Simulation summary

Q: What does r2SCAN give for the XPS Zn 2p signal of 8H-zinc(II) sulfide [#186] (reference: zinc, in space group 194)?
A: The E$_B$ referred to the valence-band maximum (VBM) is 1020.97 eV, the chemical shift of the core level is -0.83 eV, the initial-state contribution to the core-level shift is -2.09 eV and the relaxation contribution to the binding energy shift is 1.26 eV.

Q: What does r2SCAN give for the XPS Ta 4f signal of BiTa$_7$O$_{19}$ [#188] (reference: tantalum, in space group 229)?
A: The E$_B$ referred to the valence-band maximum (VBM) is 23.65 eV, the chemical shift of the core level is 2.05 eV, the initial-state contribution to the core-level shift is 0.40 eV and the relaxation contribution to the binding energy shift is 1.65 eV.

Q: What does r2SCAN give for the XPS S 2p signal of galena (lead sulphide) [#225] (reference: 2H-TaS2, in space group 194)?
A: The E$_B$ referred to the valence-band maximum (VBM) is 160.84 eV, the chemical shift of the core level is 0.03 eV, the initial-state contribution to the core-level shift is 0.06 eV and the relaxation contribution to the binding energy shift is -0.03 eV.

Task: estimate the r2SCAN result for the XPS Ga 2p signal of Ga$_3$AlN$_4$ [#8] (reference: gallium, in space group 64).
Answer: E$_B$ referred to the valence-band maximum (VBM) 1115.52 eV, chemical shift of the core level -0.88 eV, initial-state contribution to the core-level shift -2.41 eV and relaxation contribution to the binding energy shift 1.53 eV

Q: What does HSE06 give for the XPS Ga 2p3/2 signal of InGaO$_3$ [#148]?
A: The E$_B$ referred to the valence-band maximum (VBM) is 1111.55 eV.

Q: What does HSE06 give for the XPS Ag 3d5/2 signal of tetragonal silver indium diselenide?
A: The E$_B$ referred to the valence-band maximum (VBM) is 365.09 eV.

Task: estimate the HSE06 result for the XPS Zn 2p3/2 signal of Zn$_2$SnSiAs$_4$ [#82].
Answer: E$_B$ referred to the valence-band maximum (VBM) 1018.50 eV

Task: estimate the r2SCAN result for the C 1s core level of C₂H₃O₇PU [#14] (reference: graphite, in space group 194).
Answer: E$_B$ referred to the valence-band maximum (VBM) 284.45 eV, chemical shift of the core level 0.05 eV, initial-state contribution to the core-level shift -1.54 eV and relaxation contribution to the binding energy shift 1.58 eV

Q: What does HSE06 give for the XPS O 1s signal of AuAsO$_4$ [#15]?
A: The E$_B$ referred to the valence-band maximum (VBM) is 527.81 eV.

Q: What does r2SCAN give for the XPS P 2p signal of CdInPS [#160] (reference: CoP, in space group 62)?
A: The E$_B$ referred to the valence-band maximum (VBM) is 127.41 eV, the chemical shift of the core level is -2.09 eV, the initial-state contribution to the core-level shift is -2.51 eV and the relaxation contribution to the binding energy shift is 0.42 eV.

Q: What does r2SCAN give for the C 1s core level of 3C-SiC [F-43m] (reference: graphite, in space group 194)?
A: The E$_B$ referred to the valence-band maximum (VBM) is 281.57 eV, the chemical shift of the core level is -2.83 eV, the initial-state contribution to the core-level shift is -2.73 eV and the relaxation contribution to the binding energy shift is -0.11 eV.

Q: What does HSE06 give for the XPS Nb 3d5/2 signal of half-Heusler NbRuSb [#216]?
A: The E$_B$ referred to the valence-band maximum (VBM) is 202.09 eV.

Task: estimate the HSE06 result for the XPS O 1s signal of tetragonal lanthanum vanadate [#141].
Answer: E$_B$ referred to the valence-band maximum (VBM) 526.30 eV

Task: estimate the HSE06 result for the XPS Ta 4f7/2 signal of sulvanite-type copper tantalum sulfide.
Answer: E$_B$ referred to the valence-band maximum (VBM) 22.82 eV

Q: What does r2SCAN give for the XPS O 1s signal of NASICON-type BaZr$_4$(PO$_4$)$_6$ (reference: IrO2, in space group 136)?
A: The E$_B$ referred to the valence-band maximum (VBM) is 529.04 eV, the chemical shift of the core level is -0.96 eV, the initial-state contribution to the core-level shift is -3.65 eV and the relaxation contribution to the binding energy shift is 2.69 eV.

Task: estimate the r2SCAN result for the XPS Sn 3d signal of Sn$_3$GeTe$_4$ [#160] (reference: white tin, in space group 141).
Answer: E$_B$ referred to the valence-band maximum (VBM) 485.73 eV, chemical shift of the core level 0.83 eV, initial-state contribution to the core-level shift 0.46 eV and relaxation contribution to the binding energy shift 0.37 eV

Task: estimate the HSE06 result for the XPS Zn 2p3/2 signal of β-zinc pyrovanadate [#12].
Answer: E$_B$ referred to the valence-band maximum (VBM) 1016.14 eV

Task: estimate the r2SCAN result for the XPS C 1s signal of silicon dicarbodiimide [#224] (reference: graphite, in space group 194).
Answer: E$_B$ referred to the valence-band maximum (VBM) 286.45 eV, chemical shift of the core level 2.05 eV, initial-state contribution to the core-level shift 0.12 eV and relaxation contribution to the binding energy shift 1.93 eV

Q: What does HSE06 give for the XPS Pt 4f7/2 signal of TlPt$_2$Se$_3$ [#164]?
A: The E$_B$ referred to the valence-band maximum (VBM) is 70.88 eV.

Task: estimate the r2SCAN result for the XPS W 4f signal of Ba$_3$W$_2$O$_9$ [#167] (reference: tungsten, in space group 229).
Answer: E$_B$ referred to the valence-band maximum (VBM) 32.87 eV, chemical shift of the core level 1.47 eV, initial-state contribution to the core-level shift -0.23 eV and relaxation contribution to the binding energy shift 1.70 eV

Task: estimate the r2SCAN result for the O 1s core level of SrZnO2 [Pnma] (reference: IrO2, in space group 136).
Answer: E$_B$ referred to the valence-band maximum (VBM) 528.24 eV, chemical shift of the core level -1.76 eV, initial-state contribution to the core-level shift -3.25 eV and relaxation contribution to the binding energy shift 1.49 eV

Q: What does r2SCAN give for the XPS Hg 4f signal of Ag$_4$HgGe$_2$S$_7$ [#9] (reference: mercury, in space group 166)?
A: The E$_B$ referred to the valence-band maximum (VBM) is 99.80 eV, the chemical shift of the core level is -0.10 eV, the initial-state contribution to the core-level shift is -0.76 eV and the relaxation contribution to the binding energy shift is 0.66 eV.

Task: estimate the HSE06 result for the XPS V 2p3/2 signal of brannerite-type magnesium metavanadate [#12].
Answer: E$_B$ referred to the valence-band maximum (VBM) 514.17 eV

Task: estimate the r2SCAN result for the V 2p core level of brannerite-type CuV2O6 [C2/m] (reference: vanadium, in space group 229).
Answer: E$_B$ referred to the valence-band maximum (VBM) 514.72 eV, chemical shift of the core level 2.62 eV, initial-state contribution to the core-level shift 1.22 eV and relaxation contribution to the binding energy shift 1.40 eV